Calculated properties

Compound & Symmetry & Method & Remark & Energy of mixing from Sr2PbTiO6 and Ca2PbTiO6 in the I4/m structure [meV/atom] \\
\hline
SrCaPbTiO$_6$ & I$\bar{4}$ & MACE-MPA-0 (machine-learned potential) & doubtful: the cell and its end members may not have kept one structure & -1.848 \\